We ran HSE06 on the S–Sn complex (S$_{\mathrm{O}}$–Sn$_{\mathrm{Hf}}$) in monoclinic HfO$_{2}$ [No. 14] (charge +1, spin 1/2, on the O site with 3 Hf at a mean 2.08 Å, about C1 symmetry, nucleus: Hf with 7 O at 2.05 to 2.31 Å and 1 S at 2.88 Å, 2.88 Å from the atom with the most spin) (remark: this charge is never the stable one; the isotropic part lacks core polarization) and found that its ¹⁷⁷Hf Fermi contact hyperfine interaction is -12.0 MHz and its ¹⁷⁷Hf anisotropic hyperfine parameter b (A∥ = a + 2b) is 0.39 MHz.

We ran r2SCAN+rVV10 on TaCl$_{5}$ adsorbed on the hydroxylated (10-10) surface of wurtzite ZnO carrying 3.0 terminal OH, 3.0 bridging OH and 3.0 H$_{2}$O per nm² (coverage 0.75 per nm², intact) (remark: not checked against measurements; a bond of the surface opens) and found that its ΔE$_{ads}$ (negative means binding) is -2.58 eV.

We ran r2SCAN+rVV10 on the etch step SF6(g) → 2 F (each on 2 Ru) + SF4 (on 1 Ru), where the SF4 is held only through its F, with no bond from its S to the surface (SF6 breaking its S-F bond) on bare Ru(10-10) (0.92 nm² cell) (remark: r2SCAN+rVV10's magnetism here may be an artefact) and found that its net Bader charge on the reacting S atom at the saddle point is 3.54 e and its net Bader charge on the reacting F atom at the saddle point is -0.61 e.

We ran GGA-PBEsol on rock salt GaN with Mg on 6.25% of the cation sites and W on 2.08% of the cation sites (stress-free, one quasi-random Ga44Mg3WN48 cell) (remark: not checked against measurements) and found that its a lattice parameter is 4.234 Å.

We ran PBEsol on HSE06 geometries on the B–Mn complex (B$_{\mathrm{Ga}}$–Mn$_{\mathrm{Ga}}$) in hexagonal GaN (charge -1, spin 5/2, about C1 symmetry) and found that its total net spin on boron atoms is 0.01 electrons, its total net spin on gallium atoms is 0.16 electrons, its total net spin on manganese atoms is 4.35 electrons and its total net spin on nitrogen atoms is 0.47 electrons.

When the band of the C-H stretch of CH2 bonded to C and N (mixed with the symmetric C-H stretch of CH3 bonded to N; the lower in wavenumber of 2 such; 2 modes per cell) at the reacting site before the step N-Hf(NH2)(NEtMe)2* + NH3 → N-Hf(NH2)2(NEtMe)* + HNEtMe (earlier: Hf(NEtMe)4 binds at N-H and loses NEtMe as HNEtMe, then NH3 replaces the grafted group's NEtMe with NH2, releasing HNEtMe) on β-Si3N4(0001) with 6.0 NH2 and 6.0 NH per nm² (1.5 nm² cell) is calculated with rev-vdW-DF2 (remark: such values missed their lab check in r2SCAN+rVV10), the mean harmonic wavenumber weighted by IR intensity is 2823 cm⁻¹.

When an O atom (bonded to 3 In and 1 Zn; 3.28 Å from the defect) at an O vacancy holding one H (charge +1; as H on metal; the missing O was bonded to 2 In and 2 Zn; nearest metals Zn at 1.8 Å, In at 2.2 Å, In at 2.2 Å, Zn at 2.9 Å and Zn at 3.5 Å) in a-InGaZnO (In:Ga:Zn = 5:1:3) is calculated with HSE06 on r2SCAN geometries (remark: such values missed their lab check; a learned potential made the glass), the ¹⁷O NMR quadrupolar coupling parameter C_Q is 3.20 MHz.

We ran PBEsol on HSE06 geometries on the F–H complex (F$_{\mathrm{O}}$–H$_{\mathrm{i}}$) in periclase (MgO) (charge +1, spin 1/2, about C3v symmetry, nucleus: Mg with 1 H at 1.90 Å and 5 O at 1.99 to 2.16 Å, 1.9 Å from the atom with the most spin, mean of 3 alike) (remark: this charge is never the stable one) and found that its ²⁵Mg nuclear quadrupole coupling constant is 4.03 MHz and its Voronoi spin population of the atom is 0.008 electrons.